| Crystal | Case | Method | Remark | ΔE of reaction with adsorbates at infinite separation [eV] |
|---|---|---|---|---|
| reaction Ti(N(CH3)2)2Cl2* → Ti(N(CH3)2)2Cl* + Cl* on Si/Ti-terminated C54-TiSi2(131) (axes a < b < c) | - | optB88-vdW//rev-vdW-DF2 | this method puts whole depositions too far uphill | -0.98 |
| chlorine-assisted activation HI* + Cl* → HCl* + I* on Ir(111) precovered with 7.8 Cl per nm² | 1.03 nm² of surface per periodic cell | r2SCAN+rVV10//rev-vdW-DF2 | not checked against measurements; the layer rearranges into a higher form than its reference, and a lower one may exist; the search may have missed a lower arrangement of the layer | -0.75 |